Computed values

CoFe₄Sb₄ (I4/m) by SevenNet-l3i5 (machine-learned potential) (remark: doubtful: the cell and its end members may not have kept one structure) -> alloy formation enthalpy from the I4/m parent compounds Fe₅Sb₄ and Co₅Sb₄ 27.90 meV per atom
Co₃Fe₂Sb₄ (Cm) by SevenNet-l3i5 (machine-learned potential) (remark: doubtful: the cell and its end members may not have kept one structure) -> alloy formation enthalpy from the I4/m parent compounds Fe₅Sb₄ and Co₅Sb₄ -19.07 meV per atom